Task: estimate the r2SCAN (VASP, relaxed, spin orbit: False) result for the Sb_Si defect coordinated to 3 Ti and 3 Si at site 4 in plane 2 of Si/a-Ti0.50Si0.50 junction sample 14.
Answer: energy of segregation from the bulk -0.709 eV, electron barrier height shift -0.0542 eV and dopant-induced volume change 13.5 Å^3

Q: What does r2SCAN (VASP, relaxed) give for wide sample 6 of an amorphous Ti0.50Si0.50 contact on Si with Se at interstitial site 1 of the film (neighbours: 1 Ti, 7 Si)?
A: The energy of segregation from the bulk is -1.51 eV, the electron barrier height shift is -0.0995 eV and the dopant-induced volume change is 24.5 Å^3.